* In2Ba3Ge2 (100) surface (#71), t_film = 4.5 Å: WC (remark: doubtful: it includes the strain energy of another functional's geometry) surface energy γ 0.71 J m-2
* MnMgSi (#129): HSEsol (remark: doubtful: the result may owe much to the strain of another method's geometry) maximum local spin moment 3.322 μ_B
* ZnPdNbTi (#99), neutral vacancy on the Pd sublattice (V_Pd), 32-atom supercell: r2SCAN D(E) averaged from about 0.4 eV below to about 0.4 eV above EF 0.784 states/eV per atom
* SnSi5N8 (#6): MACE-MPA-0 (machine-learned potential) longitudinal acoustic velocity (polycrystalline average) 8.726 km/s, aggregate shear-wave velocity VS 4.761 km/s, θD from elastic constants 700.4 K